Calculated properties

Q: What does TASK give for interstitially incorporated H close to where the SiO2 film meets the 4H-SiC(1-100) substrate (d = 1.8 Å from interface 1 into a-SiO2, bonding: 1 O (q = +1), 1 O (q = -1)) (remark: one site in one model; shallow levels aren't counted; the H stays a proton, with its electrons on the stack's own atoms)?
A: The stable charge with the Fermi level at the VBM of 4H-SiC is 1 e and the stable charge with the Fermi level at the CBM of 4H-SiC is -1 e.